Computed values

| compound | symmetry | system | method | remark | ¹¹B Fermi contact term A_iso [MHz] | A_dip(¹¹B) (A∥ = A_iso + 2A_dip) [MHz] |
|---|---|---|---|---|---|---|
| BN | F-43m | vacancy of B, charge -2, spin 1/2, about C3v symmetry, nucleus: B with 4 N at 1.48 to 1.61 Å, 4.02 Å from the atom with the most spin, mean of 3 alike | r2SCAN on HSE06 geometries | in a test radical the isotropic part was over 25% off the all-electron value | -0.29 | 0.80 |